Q: What does r²SCAN give for cobalt at the symmetric [-111] tilt boundary Σ7 (321) of bcc tungsten (replacing W, 2.66 solute atoms per nm²)?
A: The shortest Co-W distance is 2.46 Å, the Bader charge of the Co solute is -0.45 e and the expansion normal to the boundary, relative to the clean one is -0.18 Å.